Computed values

GGA-PBE predicts that Pt<sub>2</sub>Hg<sub>2</sub>O<sub>7</sub> (Fd-3m) ([001] axis strained by +2%, remaining dimensions unchanged) has a strain energy E<sub>s</sub> of 3.407 meV atom⁻¹ and an axial stress under uniaxial loading (tensile positive) of 4.660 GPa.

LDA gives CdSnF6 (R-3) (+4.5% biaxial strain in the (0001) plane, other dimensions held) (remark: doubtful: it relaxed to a cell whose proportions differ from the given one's by over 8%) a strain energy E<sub>s</sub> of 10.96 meV atom⁻¹ and an average in-plane stress (tensile positive) of 2.363 GPa.